First-principles data

When the gas-phase dissociative electron attachment e⁻ + MeCN → CN⁻ + CH3 (parent molecule: acetonitrile) is calculated with r²SCAN-D4//ωB97X-D3(BJ) (remark: not checked against measurements), the thermochemical reaction threshold ΔE(0 K) is 1.30 eV.

When D019 Ni3Sn is calculated with r²SCAN + Boltzmann transport (remark: this method missed its lab check), the ρa(373 K), phonon-limited is 21.7 μΩ·cm, the ρc(373 K), phonon-limited is 8.79 μΩ·cm and the orientationally averaged phonon-limited resistivity at 373 K is 14.6 μΩ·cm.

When a titanium atom occupying a silicon lattice site in beta-Si3N4 (space group No. 176) (charge -1, spin 1/2, about Cs symmetry, nucleus: N with 2 Si at 1.67 Å and 1 Ti at 1.94 Å, 1.94 Å from the atom with the most spin) is calculated with PBEsol on HSE06 geometries, the isotropic hyperfine parameter A_iso of ¹⁴N is -3.99 MHz, the dipolar hyperfine coupling T of ¹⁴N (A∥ = A_iso + 2T) is -0.67 MHz, the quadrupolar coupling constant CQ for nitrogen-14 is 1.12 MHz and the site spin magnetisation (Voronoi-cell integration) is 0.013 electrons.

We ran RPBE//rev-vdW-DF2 on the decomposition of chemisorbed or physisorbed CH2 to surface-bound CH and H on Al/Rh-terminated RhAl(110) and found that its ETS − EIS, with the adsorbed reactant as initial state is 0.74 eV.

We ran transition-state theory on rev-vdW-DF2//r²SCAN+rVV10 on the reaction HfCp(NMe2)3 → C11H22HfN3* + H* (by C-H scission; HfCp(NMe2)3 = (cyclopentadienyl)tris(dimethylamido)hafnium) at a full inhibitor layer of 1,2,4-triazole (bound by triazole → C2H2N3* + ½ H2; 5.4 per nm²), less one molecule per cell, on clean (111) surface of copper (in-plane cell area 1.48 nm², pressure of the gas 10 Pa) (remark: not checked against measurements; the inhibitors move aside, over an unknown barrier; with estimated vibrations) and found that its kB T² d ln k/dT for the reaction from the adsorbed state at 250 °C is 0.77 eV, its log10(k/s⁻¹) from the adsorbed state at 250 °C is 5.7, its decadic logarithm of the reverse reaction rate constant, k in s⁻¹, at 250 °C is 5.4 and its log10 of the fraction of impinging molecules that react at 250 °C is -2.5.

We ran r²SCAN+rVV10 on Hf(NEtMe)4 adsorbed on bare monoclinic ZrO2(-111) (coverage 0.75 per nm², intact) and found that its largest adsorption-induced change in C-H bond length is 0.015 Å.

When the reaction Ga (second layer) + Ge (top layer) → Ga (top layer) + Ge (second layer) (direct exchange between the top two layers; the two bonded atoms swap places directly, with no adatom or vacancy to help) on clean Ge(001)-(2×1) surface (2.56 nm² simulation cell) is calculated with r²SCAN+rVV10, the ZPE correction to the barrier is -0.03 eV and the zero-point vibrational contribution to the energy of reaction is 0.00 eV.

We ran PBE0-D3(BJ)/SMD//B3LYP-D4 on the aqueous cleavage of the Ge-H bond of Ge(GeH3)(OH)2-H (a cluster model of germanium) by water (3 further explicit waters, in pure water, associative path) (remark: this method missed its lab check; in ωB97M-V/SMD it lies below a neighboring minimum, so is no barrier from that side) and found that its Gibbs free energy of the first transition state (Ge-O bond formation and 2 H transfers) relative to the separated reactants at 25 °C is 84.5 kJ mol⁻¹.

We ran r²SCAN on a Ga atom (bonded to 4 O; 3.00 Å from the defect) at an O vacancy holding one H (charge +1; as H on metal; the missing O was bonded to 1 In, 1 Ga and 2 Zn; nearest metals Zn at 1.7 Å, Zn at 1.8 Å, Ga at 2.1 Å, In at 3.0 Å and Zn at 3.2 Å) in non-crystalline InGaZnO4 formed by cooling at 3 kelvin per picosecond (remark: not checked against measurements; a learned potential made the glass; includes a lasting rearrangement of the glass; without the cell's charged background, about 0.2 eV higher per unit of positive charge; with the core hole its sign may differ) and found that its initial-state ΔBE(Ga 1s) vs. the Ga mean in the defect-free film is -0.25 eV and its Ga 1s binding energy shift in the initial-state approximation, relative to the same atom without the defect is -0.06 eV.

We ran scalar-relativistic r²SCAN on an isolated system of one neutral chlorine atom and one neutral tantalum atom (lowest state found, V(r)/(Z_1Z_2e²/4πε_0r)) (remark: not checked against measurements) and found that its ratio of the interatomic potential to the unscreened nuclear Coulomb repulsion at 0.3 Å is 0.122, its ratio of the interatomic potential to the unscreened nuclear Coulomb repulsion at 0.35 Å is 0.0948, its ratio of the interatomic potential to the unscreened nuclear Coulomb repulsion at 0.4 Å is 0.0750, its ratio of the interatomic potential to the unscreened nuclear Coulomb repulsion at 0.45 Å is 0.0594, its ratio of the interatomic potential to the unscreened nuclear Coulomb repulsion at 0.5 Å is 0.0472 and its ratio of the interatomic potential to the unscreened nuclear Coulomb repulsion at 0.6 Å is 0.0309.

When F on Si's site in diamond cubic Si (space group Fd-3m) (charge +1, F relaxed off the site, no free-carrier scattering, 1e20 defects/cm³) is calculated with HSE06 (partly with r²SCAN force constants) + T-matrix and Boltzmann transport (remark: the same calculation in r2SCAN missed its lab check on dopants that give free carriers; from a small supercell, whose images affect the defect strongly; rough, as an atom is too loosely held to be harmonic; rough, as it relaxed to another structure than r2SCAN's; that move may be an artifact of one k-point; rough, as its distortion may be an artifact of one k-point), the mean phonon-defect scattering rate τ⁻¹ at a frequency of 1 THz is 82 ns⁻¹, the mean phonon-defect scattering rate τ⁻¹ at a frequency of 1.5 THz is 71 ns⁻¹, the mean phonon-defect scattering rate τ⁻¹ at a frequency of 2 THz is 39 ns⁻¹, the mean phonon-defect scattering rate τ⁻¹ at a frequency of 3 THz is 180 ns⁻¹, the mean phonon-defect scattering rate τ⁻¹ at a frequency of 4 THz is 190 ns⁻¹ and the mean phonon-defect scattering rate τ⁻¹ at a frequency of 6 THz is 190 ns⁻¹.

When Na3Hg2 (space group No. 136) (relaxed using the r2SCAN functional) is calculated with r²SCAN + Boltzmann transport with a constant relaxation time (remark: this method missed its lab check on Hall coefficients for a constant mean free path; so anisotropic that a polycrystal's value can lie far from the mean), the ordinary Hall coefficient for B ∥ a and ωcτ ≪ 1 at 295 K (RH < 0 for electrons) is 0.155 ×10⁻¹⁰ m³/C, the low-field ordinary Hall coeff. (295 K, B ∥ c, n-type negative) is -12.4 ×10⁻¹⁰ m³/C and the direction-averaged ordinary low-field Hall coefficient RH at 295 K (negative for electrons) is -4.04 ×10⁻¹⁰ m³/C.

We ran ωB97M-V/SMD//B3LYP-D4 with no outer waters on aqueous [Cu(C3H3NS)(H2O)3]⁺ (distorted tetrahedral, singlet, ligand bound by 1 ring N; ligand, in any protonation state: thiazole) and found that its IAO charge on Cu is 0.74 e, its intrinsic atomic orbital charge on the thiazole ligand is 0.10 e, its mean q_IAO per H₂O ligand is 0.05 e and its IAO charge on the most positive H is 0.428 e.

We ran PBE0-D3(BJ)//ωB97X-D3(BJ) on the gas-phase dissociative electron attachment e⁻ + MoO2Cl(OEt) → MoO2(OEt)⁻ + Cl (remark: not checked against measurements) and found that its thermochemical reaction threshold ΔE(0 K) is 2.61 eV.

We ran r²SCAN+rVV10 on a top Hf atom (originally bonded to 6 F) carrying 3 HCOO (the surface has 3 F fewer) on a-HfF4 (in-plane supercell area: 1.39 nm2) (remark: one site of one small amorphous model) and found that its QTAIM charge of the Hf atom is 2.88 e, its total ligand charge by Bader partitioning is -2.02 e, its outward displacement Δz of the hafnium atom is 0.07 Å, its shortest surface bond of the Hf atom is 2.08 Å and its remaining back-bond count of the Hf atom to the surface is 3.

We ran harmonic transition-state theory on r²SCAN+rVV10//rev-vdW-DF2 on the dissociation of adsorbed cyclo[CH(SiCl)CHCHCHCH] into adsorbed Cp and SiCl on the Si-terminated (112) surface of tetragonal MoSi2 (remark: the same calculation in rev-vdW-DF2 missed its lab check on barriers; the surface itself rearranges; a lower minimum than the products' lies just after the saddle) and found that its log10(k_rev/s⁻¹) at 300 °C, per site at unit coverages is 8.0.